Computed values

When an isolated pair of neutral Li and Lu atoms (lowest electronic state found) is calculated with scalar-relativistic r2SCAN, the E$_{HOMO}$ at R = 0.125 Å is -3.96 eV, the E$_{HOMO}$ at R = 0.15 Å is -4.73 eV, the E$_{HOMO}$ at R = 0.2 Å is -4.29 eV, the E$_{HOMO}$ at R = 0.25 Å is -4.02 eV, the E$_{HOMO}$ at R = 0.3 Å is -3.76 eV and the E$_{HOMO}$ at R = 0.35 Å is -3.45 eV.
We ran rev-vdW-DF2 on Ir(cyclo[C(CHCH3)CHCHCHCH]) adsorbed on Al/Ir-terminated IrAl(110) and found that its shortest adsorbate-to-substrate Ir–Al bond distance is 2.38 Å, its shortest bond from adsorbate Ir to surface Ir is 2.55 Å, its shortest adsorbate-to-substrate C–Ir bond distance is 2.21 Å, its internal Ir-C bond length of the adsorbate is 2.09 Å and its maximum C–C bond distance in the adsorbate is 1.52 Å.
We ran r2SCAN + Boltzmann transport with electron-phonon scattering on LuGa$_{3}$ in Pm$\bar{3}$m, #221 (remark: this method missed its lab check) and found that its ρ$_{ph}$(295 K) is 12.6 μΩ-cm and its EMFP at 295 K (ρλ product / phonon-limited resistivity) is 7.24 nm.
When an O atom (bonded to 4 In; 2.92 Å from the defect) at an O vacancy holding one H (charge -1; as H on metal; the missing O was bonded to 2 In, 1 Ga and 1 Zn; nearest metals Ga at 2.0 Å, In at 2.2 Å, In at 2.2 Å, Zn at 2.3 Å and In at 3.4 Å) in In-Ga-Zn oxide (amorphous, 5:1:3 metal atomic ratio) is calculated with LAK on r2SCAN geometries (remark: such values missed their lab check; a learned potential made the glass; it may ionize in a larger cell; metals trap two of the electrons, and in HSE06 such forms are almost never as stable as charge +1), the ¹⁷O QCC (C_Q) is -2.28 MHz.
We ran HISS + one-dimensional multiphonon theory with HSE06 coupling on an O vacancy defect paired with a Sn-on-In substitution in InGaZnO$_{4}$ in P2/m, #10 (ordered cations, In-site coordination 6 O (2.19 Å mean) and O-site coordination 3 In + 1 Zn (2.12 Å mean), magnetic moment 1 μB at charge +2 and 0 μB at charge +1) (remark: one charge is never the lowest (negative U); the pair isn't bound at some charges; such values missed their lab check badly, and real capture can be far faster) and found that its direct multiphonon hole capture cross-section at 300 K, charge state +1 is 1.6e-24 cm².
We ran r2SCAN+rVV10 on C$_{2}$H$_{2}$ on an otherwise clean Mo(110) surface (adsorbed without dissociation, 0.89/nm²) (remark: this method missed its lab check) and found that its binding energy to the surface (negative if bound) is -4.47 eV.
When AlCl3 adsorbed on bare NiAl(110) (coverage 1.08 per nm², intact) is calculated with r2SCAN+rVV10 (remark: this method missed its lab check; counts from the monomer, though the vapour can be largely dimers), the binding energy to the surface (negative if bound) is -1.82 eV.
When the gas-phase conversion of SiH$_{2}$I$_{2}$ to SiHI$_{3}$ via protonolysis by HI with release of H$_{2}$ is calculated with CCSD(T)//ωB97X-D3(BJ) (remark: the same calculation in ωB97M-V missed its lab check on activation energies; its basis overbinds saddles with such heavy atoms, so the barrier is probably too low), the ΔH‡ (298 K, singlet path, vs. separated reactants) is 162.4 kJ mol⁻¹.